Q: What does r2SCAN meta-GGA give for Cd-substituted wurtzite ZnO (8.33% cation-site substitution) (0 GPa, one Zn44Cd4O48 quasirandom supercell, spatially uniform +P to −P switching through P6_3/mmc) (remark: the same calculation in r2SCAN+rVV10 missed its lab check; real films switch at far lower fields)?
A: The intrinsic coercive field from the maximum slope of the switching path, forward is 18.4 MV/cm and the intrinsic coercive field for backward switching, from the steepest slope of the energy path is 18.5 MV/cm.

Q: What does r2SCAN with half a core hole give for an O atom (neighbours Ga at 1.84 Å (which has 4 O), In at 2.09 Å (5 O), In at 2.14 Å (6 O)) in amorphous In-Ga-Zn oxide (In:Ga:Zn = 5:1:3) (defect-free, quenched sample 2, 1 eV broadening, energy scale calibrated to ZnO's measured peak) (remark: not checked against measurements; a learned potential made the glass)?
A: The X-ray absorption cross-section σ at O K-edge peak 1 of 3 is 1.08 Mb, the σ_peak (O K-edge, 2nd of 3 peaks) is 1.21 Mb and the oxygen K-edge X-ray absorption cross section at peak 3 of 3 is 0.83 Mb.

Task: estimate the r2SCAN on r2SCAN+rVV10 geometries result for an isolated slab of 8 cation layers cleaved from bulk brookite TiO2 parallel to (100) (hkl relative to a 9.2 Å × 5.4 Å × 5.1 Å cell, unpassivated) (remark: not checked against measurements; these methods wrongly put other TiO2 phases below rutile).
Answer: energy with the rutile-structured bulk (P42/mnm) taken as zero 222.2 meV per cation and energy of the bulk counterpart above bulk rutile (P42/mnm) -28.7 meV per cation

Q: What does ωB97X-D3(BJ) give for gaseous OPh⁻ (singlet, anion of: phenoxyl radical)?
A: The ZPVE is 2.472 eV.

Q: What does r2SCAN+rVV10 give for the reaction H2O(g) → OH* + H* (dissociative adsorption) at two neighbouring top atoms (bare Si and bare Si) on otherwise hydrogen-covered silicon (111) surface (A = 1.15 nm² per surface cell)?
A: The R(O-Si) in the transition-state geometry, new bond is 1.83 Å, the R(H-Si) in the transition-state geometry, new bond is 2.01 Å, the TS bond length of the O–H bond that is cleaved is 1.16 Å and the lower bound on the size of the imaginary frequency along the reaction coordinate at the TS is 688 cm-1.

Q: What does LAK give for B_i in a stack of amorphous SiO2 between Mo(110) electrodes at 1.8 excess O per square nanometre (1.7 Å from the outermost atomic plane of the electrode at interface 1, 8.9×10¹³ cm⁻²) (remark: one site in one model; includes a wider rearrangement of the stack; not checked against measurements)?
A: The formation energy at the electrode's Fermi level (against α-rhombohedral B) is -0.56 eV.

Task: estimate the r2SCAN meta-GGA result for an O atom (bonded to 2 In and 1 Zn; 3.47 Å from the defect) at interstitial H (charge -1; as a hydroxyl; nearest metals Zn at 2.4 Å, Zn at 2.5 Å, In at 2.6 Å, In at 2.6 Å and In at 2.8 Å) in amorphous In-Zn mixed oxide with a molar In-to-Zn ratio of 1:2 (remark: such values missed their lab check; a learned potential made the glass; it may ionize in a larger cell; metals trap two of the electrons, and in HSE06 such forms are almost never as stable as charge +1; includes a lasting rearrangement of the glass).
Answer: ¹⁷O NMR quadrupolar coupling parameter C_Q 4.45 MHz and EFG asymmetry parameter η 0.28

Q: What does r2SCAN meta-GGA give for C on O's site next to interstitial H in monoclinic HfO2 (P21/c) (charge +3, on the O site with 3 Hf at 2.04 to 2.14 Å, atom: C with 1 H at 1.08 Å, 2 O at 1.44 to 1.46 Å and 3 Hf at 2.35 to 2.71 Å, part of the defect)?
A: The ground-state Bader charge of C is 0.47 e.

Q: What does transition-state theory on ωB97M(2)//PBE0-D3(BJ) give for the gas-phase reaction W(NEt2)6 + NH3 → W(NH2)(NEt2)5 + HNEt2 (remark: not checked against measurements; the barrier from the reactants' complex may be much higher)?
A: The decadic logarithm of the rate per molecule (s⁻¹) at T = 200 °C with 100 Pa of the co-reactant is -30.4, the decadic logarithm of the rate per molecule (s⁻¹) at T = 300 °C with 100 Pa of the co-reactant is -24.8 and the decadic logarithm of the rate per molecule (s⁻¹) at T = 400 °C with 100 Pa of the co-reactant is -20.8.

Task: estimate the HSE06 hybrid DFT result for model 2 of the a-SiO2/a-InGaZnO4 interface with a nearby oxygen vacancy (z = 5.7 Å into a-SiO2 (z = 0 at interface 2), bonding neighbors: 2 Si) (remark: one site in one model; one charge is only metastable; not converged with the cell's size; this method missed its lab check; includes rebonding).
Answer: 1D configuration coordinate offset ΔQ, charge states +2/+1 14.3 amu^½ Å

Q: What does binary-encounter-Bethe (BEB) theory on Hartree-Fock orbitals with an ωB97M-V threshold give for gaseous ZrCl4(PMe3) (name: tetrachloro(trimethylphosphine)zirconium) (remark: not checked against measurements; Hartree-Fock's electronic state may differ from DFT's)?
A: The σ_max (total electron-impact ionization) is 27.2 Å² and the electron energy E_max at peak ionization cross section is 72 eV.

Task: estimate the RPBE result for NH2 adsorbed on bare Mo(110) (coverage 0.89 per nm², intact).
Answer: shortest interfacial N-Mo bond, adsorbate N to substrate Mo 2.19 Å

Q: What does PBEsol ΔSCF on r2SCAN+rVV10 geometries give for a surface O atom (bonded to 3 La, and to Mo of the adsorbate; 0.7 Å below the adsorbate-free surface's top heavy atom) beside the adsorbed product of the step O-H* + MoO2Cl2 → O-MoO2Cl* + HCl on hydroxylated hexagonal La2O3(0001) (10.0 OH/nm²) (adsorbate coverage of 0.83 per nm²) (remark: its lab check passed, but had no case like this; one of several forms of this termination; the surface is metastable, as it has a lower form; the product may have lower forms; a little less sure, as it converged slowly)?
A: The O 1s core-electron binding energy (CEBE) from the adsorbate-free substrate's vacuum level on a scale anchored to one measured line is 534.21 eV.

Task: estimate the r2SCAN+rVV10 result for Sr-substituted wurtzite ZnO (25% cation-site substitution) (zero pressure, one Zn36Sr12O48 SQS).
Answer: mean Bader net atomic charge on zinc 1.26 e, mean Bader net atomic charge on strontium 1.55 e and mean Bader net atomic charge on oxygen -1.33 e

Task: estimate the rev-vdW-DF2 result for Rh(111) with one Rh atom 2.2 Å below the surface replaced by Mo (remark: this method missed its lab check on pure metals).
Answer: substitutional formation energy E_form (Mo supplied by solid molybdenum, Rh removed to solid rhodium) -1.46 eV and segregation energy relative to the equivalent site 4.3 Å below the surface (negative if this site is favored) -0.44 eV

Q: What does CCSD(T)//ωB97X-D3(BJ) give for gaseous BF2(OH) (name: difluoro(hydroxy)borane) (remark: not checked against measurements)?
A: The vertical ionization potential is 14.03 eV and the adiabatic ionisation energy is 12.98 eV.

Task: estimate the ωB97M-V//ωB97X-D3(BJ) result for the gas-phase dissociative electron attachment e⁻ + MgCl(NHMe) → MgCl⁻ + NHMe (remark: not checked against measurements).
Answer: thermodynamic threshold energy at 0 K 1.55 eV

Q: What does r2SCAN meta-GGA give for hexagonal SiC (4H, P6₃mc) with 1.0×10²¹ As atoms/cm³ occupying 2.08% of the Si positions (neutral dopant in a periodic supercell, quasi-cubic site with 4 C neighbors, undoped r2SCAN lattice parameters, 3m site symmetry, without SOC) (remark: the same calculation in HSE06 missed its lab check; another form is close in energy, and other methods may prefer it)?
A: The computed doping-induced band gap change between the host-like band edges is -0.023 eV.

Task: estimate the scalar-relativistic CCSD(T) result for an isolated neutral Co–Br atom pair (lowest-lying state found, classical elastic scattering, repulsive part of the interaction, vs. relative kinetic energy) (remark: not checked against measurements).
Answer: σm at 100 eV 3.68 Å², σm at 300 eV 2.33 Å² and σm at 1000 eV 1.28 Å²

Q: What does DD-PBE0 on HSE06 geometries give for an oxygen-on-nitrogen antisite (O_N) in sinoite (Si2N2O) (charge 0, spin 1/2, about C1 symmetry, nucleus: Si with 1 O at 1.62 Å and 2 N at 1.75 Å, with the most spin) (remark: this charge is never the stable one; the isotropic part lacks core polarization)?
A: The A_iso(²⁹Si) is -992 MHz and the anisotropic ²⁹Si hyperfine constant b (A∥ = a + 2b) is -60.9 MHz.

Q: What does r2SCAN + spin-orbit coupling give for LaOs4Sb12 (Im-3) (r2SCAN structure)?
A: The average Fermi velocity is 1.98 ×10⁵ m/s.

Task: estimate the DFT (PBEsol) result for the Σ9(111)/(-1-15)[1-10] asymmetric tilt grain boundary of fcc silver (remark: the same calculation in r2SCAN missed its lab check; may depend on the cell's size).
Answer: specific grain boundary energy 0.503 J m-2

Q: What does DFT (PBEsol) give for the band of the O-H stretch of OH bonded to Hf (one mode per cell) at the reacting site after the step O-HfCl3* + H2O → O-HfCl2(OH)* + HCl (earlier: HfCl4 binds at O-H and loses Cl as HCl) on hydroxylated α-Al2O3(0001), with 15.3 bridging OH per nm² (1.4 nm² cell) (remark: such values missed their lab check in r2SCAN+rVV10; the product may have lower forms)?
A: The wave number (harmonic) is 3753 cm-1.

Task: estimate the B2GP-PLYP-D3(BJ)//ωB97X-D3(BJ) result for the gas-phase dissociative electron attachment e⁻ + SiMe2(NC4H8) → SiMe(NC4H8)⁻ + CH3 (ligand: pyrrolidino) (remark: not checked against measurements).
Answer: thermodynamic threshold energy at 0 K 2.18 eV